Computed values

crystal  symmetry  case  method  remark  result
BiTlSTe  R3m, rhombohedral  -  r²SCAN  -  volume 31.5 Å³/atom
CaC₂  I4/mmm, tetragonal  P = 8 GPa  HSE  -  calculated minimum direct band gap 3.315 eV
Ga₅PtLa  P4/mmm, tetragonal  -  GGA-PBEsol  doubtful  N(E) within ~0.2 eV of EF 0.433 states/eV per atom
Ru₄UB  P6/mmm, hexagonal  -  LDA  -  N(E) within ~0.4 eV of EF 1.491 states/eV per atom; electron spin polarization in an energy window around EF 8.71 %; max. atomic spin moment ms 1.140 μB